Computed values

Nb$_{4}$SnC$_{2}$Sb [#187], Sn-119 Mossbauer data
functional: r2SCAN
tin isomer shift referenced to SnO$_{2}$ or CaSnO$_{3}$: 1.98 mm/s
ΔE$_{Q}$(Sn): 2.17 mm/s
electric field gradient (EFG) V$_{zz}$ at tin nuclei: -26.1 ×10²¹ V/m²
η$_{Q}$(Sn): 0.00